trigonal Cu2AuVSe4 (P31), temperature: 600, bands: hse06, carriers: holes, doping: 19 by AMSET without the carriers' screening of phonons (r²SCAN's bands fitted to HSE06's, with spin-orbit coupling) → mobility of holes at 600 K by AMSET 67 cm²/(V s), mobility of holes at 600 K by AMSET along the second-best axis 69 cm²/(V s), share of polar phonons in the pure crystal's scattering of holes at 600 K 90 %, rate at which polar phonons scatter holes in the pure crystal at 600 K 30.5 per ps, mobility with 10¹⁹ holes per cm³ at 600 K by AMSET 40 cm²/(V s), conductivity with 10¹⁹ holes per cm³ at 600 K by AMSET 64 S/cm
LaWN3 (R3c), temperature: 600, bands: hse06, carriers: holes, doping: 19 by AMSET without the carriers' screening of phonons (r²SCAN's bands fitted to HSE06's, with spin-orbit coupling) → mobility of holes at 600 K by AMSET 6 cm²/(V s), mobility of holes at 600 K by AMSET along the second-best axis 6 cm²/(V s), share of polar phonons in the pure crystal's scattering of holes at 600 K 74 %, rate at which polar phonons scatter holes in the pure crystal at 600 K 159.8 per ps, mobility with 10¹⁹ holes per cm³ at 600 K by AMSET 6 cm²/(V s), conductivity with 10¹⁹ holes per cm³ at 600 K by AMSET 10 S/cm